First-principles data

According to transition-state theory on HSE06-D3(BJ)//r²SCAN+rVV10, the reaction N-H* + Fe(iPr-amd)2 → N-Fe(iPr-amd)* + HiPr-amd (first ligand exchange; iPr-amd = N,N'-diisopropylacetamidinato) on NH2/NH-terminated β-Si3N4(0001) (6.0 NH2 nm⁻², 6.0 NH nm⁻²) (slab model with a 1.50 nm² lateral cell) (remark: r2SCAN+rVV10 missed its lab check on barriers; the products lie above the transition state) has a common logarithm of the rate constant in s⁻¹ for the adsorbed reactant to cross the barrier at 100 °C of 6.7, a common logarithm of the rate constant in s⁻¹ for the adsorbed reactant to cross the barrier at 200 °C of 8.0, a common logarithm of the rate constant in s⁻¹ for the adsorbed reactant to cross the barrier at 300 °C of 8.8 and a common logarithm of the rate constant in s⁻¹ for the adsorbed reactant to cross the barrier at 400 °C of 9.3.
At the transition-state theory on HSE06-D3(BJ)//r²SCAN+rVV10 with a ωB97M-V cluster correction level, the etch step (*O)2Si(OH)2 + H2O(g) + H2O(g) → (*O)Si(OH)3 + *OH + H2O(g) (H2O breaking the Si-O back bond, with a second H2O as the proton's relay; once the site has reacted with 1 H2O) on α-quartz SiO2(10-10) surface with 7.6 vicinal Si-OH groups per nm² (simulation box with 1.31 nm² in-plane area) (remark: r2SCAN+rVV10 missed its lab check on barriers; a higher saddle may lie on the way) shows a log10 of the rate constant in s⁻¹ for passage from the adsorbed state through the TS at 25 °C of -19.2, a log10 of the rate constant in s⁻¹ for passage from the adsorbed state through the TS at 250 °C of -6.3 and a log10 of the rate constant in s⁻¹ for passage from the adsorbed state through the TS at 600 °C of 0.5.
According to transition-state theory on rev-vdW-DF2//r²SCAN+rVV10, the reaction Si3H8(g) → SiH(SiH3)2* + H* (dissociative adsorption) at two neighbouring atoms of a step's edge (bare Si and bare Si) on 2×1-reconstructed Si(001) with unrebonded SB steps, otherwise H-terminated (slab model with a 4.73 nm² lateral cell) (remark: r2SCAN+rVV10 missed its lab check on barriers; a spin crossing wasn't calculated; its electronic state is in doubt) has a common logarithm of the rate constant in s⁻¹ for the adsorbed reactant to cross the barrier at 800 °C of 11.4 and a common logarithm of the rate constant in s⁻¹ for the adsorbed reactant to cross the barrier at 1000 °C of 11.7.
According to transition-state theory on RPBE//r²SCAN+rVV10, the etch step *AlF + *O + HF(g) + HF(g) → *AlF-F + *O-H + HF(g) (HF splitting its H-F bond over AlF and O, with a second HF as the proton's relay) on amorphous Al2O3 with 7.2 F per nm² (at a site with one Al that starts bonded to F at 1.78, O at 1.80, O at 1.88, O at 1.88 and O at 1.88 Å, 1.11 nm² cell) (remark: not checked against measurements; a higher saddle may lie on the way; a lower path may exist; one patch of a glass that a learned potential made; one site of one small amorphous model; the surface is metastable, as it has a lower form) has a log10 of the rate constant in s⁻¹ for passage from the adsorbed state through the TS at 25 °C of 2.1, a log10 of the rate constant in s⁻¹ for passage from the adsorbed state through the TS at 250 °C of 6.6 and a log10 of the rate constant in s⁻¹ for passage from the adsorbed state through the TS at 600 °C of 9.0.